Computed values

cubic In2O3, S substitutional on O (S_O), charge +3, spin 1/2, about C1 symmetry, nucleus: S with 1 O at 1.59 Å and 3 In at 2.51 to 2.63 Å, part of the defect and with the most spin; HSE (remark: this charge is never the stable one; the isotropic part lacks core polarization); ³³S HFC tensor principal component (smallest in magnitude) -27.2 MHz; ³³S principal hyperfine coupling constant of intermediate magnitude -31.2 MHz; ³³S HFC tensor principal component (largest in magnitude) 129 MHz